Simulation summary

formula & system & method & remark & ΔE relative to on-surface H [eV] \\
\hline
interstitial H in the subsurface of Al-terminated NiAl(100) & H areal density 1.5 nm⁻², energetically preferred site in the top 2.15 Å of the solid & rev-vdW-DF2 & this method missed its lab check on pure metals & 1.28 \\
interstitial H in the Pd(111) subsurface & least tightly bound of 9 adsorbed H per cell (15.1 per nm²), incorporated at its most favorable site 2.15 to 4.3 Å into the slab, with the others kept on the surface & BEEF-vdW on rescaled rev-vdW-DF2 geometries & the same calculation in rev-vdW-DF2 missed its lab check on pure metals & 0.30 \\